Calculated properties

Formula & System & Method & Remark & Longest Mo-O bond length in the adsorbate [Å] \\
\hline
MoO2Br2 adsorbed on Si-terminated tetragonal MoSi2(112) precovered with 6.5 Br per nm² & 1.24 nm² cell & rev-vdW-DF2 & the surface itself rearranges; it may split as it lands; the layer has a lower arrangement that the search missed & 2.04 \\